Simulation summary

| Formula | Space group | System | Functional | Result |
|---|---|---|---|---|
| AgCu2I4 | I-4 | Te substituting for I, 1 in 20 | r2SCAN+SOC | DOS near EF (about ±0.4 eV) 0.678 states/eV per atom |
| Ca2Ir2GaAl | C2/c | - | r2SCAN | DOS near EF (about ±0.4 eV) 0.377 states/eV per atom |
| Ge2SiC | Pm | neutral carbon vacancy (V(C)) (site 1 of 3), 24 atoms/cell | PBEsol | DOS near EF (about ±0.4 eV) 0.176 states/eV per atom |
| Ti4Zr2C5 | R-3m | neutral native titanium interstitial (Ti(i)), 33 atoms/cell | PBEsol | DOS near EF (about ±0.4 eV) 0.524 states/eV per atom |
| Si4CGe3 | P3m1 | tin substituting for carbon (Sn(C)), 1 of 4 replaced | optPBE-vdW | DOS near EF (about ±0.4 eV) 0.159 states/eV per atom |
| Ta3Nb2TiC6 | P1 | - | r2SCAN+D3(BJ)-ATM | DOS near EF (about ±0.4 eV) 0.317 states/eV per atom |
| SrRh6SiAs3 | P-6m2 | neutral native rhodium interstitial (Rh(i)), 33 atoms/cell | AM05 | DOS near EF (about ±0.4 eV) 0.436 states/eV per atom |
| Fe2Pt4Ni3 | C2/m | neutral iron vacancy (V(Fe)), 36 atoms/cell | PBEsol | DOS near EF (about ±0.4 eV) 1.115 states/eV per atom; spin polarization around the Fermi energy -32.95 %; net magnetic moment of the simulation cell (spin only) 33.8 μ_B; largest local spin magnetic moment μ_spin 3.052 μ_B |